Computed values

Calculations on the Ir(hfac)(CO)2* → Ir(CF3C(O)CC(CF3)O)(CO)2* + H* step on an iridium(111) surface precovered with 23.0 boron atoms per nm² (1.61 nm² cell, hfac: hexafluoroacetylacetonate) with harmonic transition-state theory on optB88-vdW//rev-vdW-DF2 (remark: the same calculation in rev-vdW-DF2 missed its lab check on clean surfaces' barriers; the layer has a lower arrangement that the search missed; the surface itself rearranges; the layer rearranges into a higher form than its reference, and a lower one may exist; the search may have missed a lower arrangement of the layer; may be too fast, as any rise to the separated fragments isn't counted) yield a log10 of the reaction probability per gas-surface collision at 300 °C of 0.0.
With BEEF-vdW on rev-vdW-DF2 geometries, we obtain for an ordered monolayer of the thiol C8H18S (R-SH → RS* + ½ H2, R = octyl) on bare tetragonal W2N(001), of the β-Mo2N type (remark: not checked against measurements; the uncoated surface has a lower, rebuilt form; a small difference, which magnifies errors) a ΔE_rxn per additional molecule for a coverage change from 3.64 to 5.46 nm⁻² (exothermic if negative) of -2.3 eV.
With DFT-r2SCAN, we obtain for Mo in solid solution in tetragonal Nb4N3 in I4/mmm (Δμi ≤ 0 and vacancy E_f ≥ 0 as the only bounds on the rich limits, no limits from other compounds) (remark: not checked against measurements; this route is in doubt) a Nb-rich equilibrium activation enthalpy of interstitial diffusion, with its most stable site as the zero of energy of 8.79 eV and a N-rich equilibrium activation enthalpy of interstitial diffusion, with its most stable site as the zero of energy of 10.42 eV.
With PBEsol on rescaled r²SCAN geometries, we obtain for an unsupported nanowire of diameter 0.42 nm with its axis along [100], made of orthorhombic zirconium disilicide in Cmcm (modeled as a periodic ZrSi2 cell of 3 atoms) (remark: another spin state competes) a density of states at the Fermi level of 0.969 states/(eV atom).